Computed values

With HSE06 on r2SCAN geometries, we obtain for 3C-SiC (space group F-43m) doped with 1.5×10²¹ cm⁻³ V occupying 3.12% of the Si sites (ordered neutral dopants, r2SCAN lattice parameters of the pristine host, site symmetry -42m, spin-orbit coupling neglected) (remark: not checked against measurements; another form is close in energy, and other methods may prefer it) a mean energy of the third-lowest minority-spin V d level in the conduction band (above the valence band edge) of 4.35 eV, a bottom of the third-lowest minority-spin V d level in the conduction band (above the valence band edge) of 4.13 eV, a top of the third-lowest minority-spin V d level in the conduction band (above the valence band edge) of 4.50 eV, a filling of the third-lowest minority-spin V d level in the conduction band of 0.0 % and a share on V of the third-lowest minority-spin V d level in the conduction band of 55 %.